Crystal  Space group  Theory  Result
NiFeIrO6  #163  hybrid DFT (HSE06)  calculated E_gap 0.0 eV
Hf5Sn2C3  #166  DFT (r2SCAN)  reflectance (λ = 450 nm) 47 %; reflectance (λ = 550 nm) 48 %; reflectance (λ = 633 nm) 49 %; reflectance (λ = 650 nm) 48 %
Dy2Fe12P7  #6  DFT (r2SCAN)  Dy 5d projected DOS at the Fermi level (states/eV per Dy atom) 0.30; Fe 3d projected DOS at the Fermi level (states/eV per Fe atom) 0.67; P 3p projected DOS at the Fermi level (states/eV per P atom) 0.12
TlCrHfSe4  P2/m  r2SCAN+rVV10  E(VB) − E(VB−1) in the spin channel of the valence-band maximum 0.07 eV
TaPd3Au2  Cmmm  DFT (r2SCAN)  mean interband ε″ (800–2500 nm) 36
Tl5Pb3Cl12  #189  r2SCAN+rVV10  density of states at the Fermi energy including spin-orbit interaction 0.51 per eV per atom
Ca2Pd3Al4Si  #115  DFT (r2SCAN)  average atomic basin volume of calcium from Bader analysis 13.9 Å3; average atomic basin volume of palladium from Bader analysis 31.1 Å3; average atomic basin volume of aluminum from Bader analysis 10.0 Å3; average atomic basin volume of silicon from Bader analysis 26.2 Å3
HfIrGe  #62  DFT (r2SCAN)  product of resistivity and electron mean free path along the least favourable axis 24.8 ×10⁻¹⁶ Ω m²
perovskite PbRuO3  #62  DFT (r2SCAN)  formation energy -1.1 eV per atom
Ba6IrAu3  #14  DFT (r2SCAN)  Ba 5d projected DOS at the Fermi level (states/eV per Ba atom) 0.58; Ir 5d projected DOS at the Fermi level (states/eV per Ir atom) 0.12; Au 5d projected DOS at the Fermi level (states/eV per Au atom) 0.021
Sr4InP  #123  DFT (r2SCAN)  reflectance (λ = 450 nm) 33 %; reflectance (λ = 550 nm) 31 %; reflectance (λ = 633 nm) 28 %; reflectance (λ = 650 nm) 28 %
Sr2RhRuO8  #1  r2SCAN shifted to the HSE06 gap  calculated blueshift of the absorption onset from the bandgap 0.07 eV; direct optical absorption onset E_onset at 10 μm⁻¹ 1.63 eV; direct absorption coefficient at 589 nm 13 per μm; photovoltaic efficiency limit of a 0.5 μm film from direct optical transitions 30.1 %